Computed values

| Formula | System | Functional | Remark | Average Bader charge on the bonded Si neighbours prior to recoil [e] |
|---|---|---|---|---|
| H/Si(111) at 1 ML on top Si sites, with an excess of 5.2 H per nm² | recoil ejection of H from the surface, H knocked outward at 0° to the surface normal, no atom higher, 1 H-Si bond to the substrate, 1.15 nm² supercell at 0 K | DFT (r2SCAN) | Bader's method divides the host's own bonds unreliably | 1.90 |